Calculated properties

r2SCAN+rVV10 predicts that a free-standing (100) film of 8 cation layers cut from rock salt (Fm-3m) MgO (2×2 cell, with 4 H2O taken up on each face per 35 Å² cell) (remark: not checked against measurements) has a surface stress along the 5.92 Å cell edge (tensile positive) of 1.35 N/m, a surface stress f$_{⊥}$ (perpendicular to the 5.92 Å cell edge, positive for tension) of 1.35 N/m and a shear surface stress abs(f$_{12}$) (axis 1 along the 5.92 Å lattice vector) of 0.00 N/m.